{"compound": "palladium ditelluride", "space_group": "P-3m1, no. 164", "system": "(11-20) slab, 6.1 Å film", "method": "DFT (PBE)", "work function [eV]": 4.41}
{"compound": "La2Y2N3F3", "space_group": "Pm, no. 6", "system": "Sr substitutional on La (next to 4 F and 3 N), 25% Sr", "method": "DFT (PBEsol)", "remark": "doubtful", "net spin moment of the cell [μB]": 0.114, "largest spin moment on one atom [μB]": 0.029}
{"compound": "rock-salt ScSb", "space_group": "Fm-3m", "system": "(001) surface, 8.8 Å film", "method": "DFT (PBE)", "work function [eV]": 4.15}
{"compound": "MnCo", "space_group": "P4/mmm", "method": "DFT (PBE)", "calculated band gap [eV]": 0.00}